DFT results

compound; space group; theory; calculated band gap by DD-RSH-CAM [eV]; expt.
zincblende BeTe; -; DD-RSH-CAM; 2.94; band gap 2.8 eV (zinc blende, 300 K, indirect, optical reflection)
LaI4; P-1; DD-RSH-CAM; 2.68; -